Q: What does r²SCAN give for an O vacancy in a stack of monoclinic HfO2(010) between TiN(001) electrodes (2.0 Å from the electrode's outer plane at interface 1, at a site bonded to 3 Hf + 1 Ti, 9.4×10¹³ per cm²) (remark: one site in one model; only its sign was checked against measurements)?
A: The ΔΦe, positive for increasing effective work function is -0.08 eV.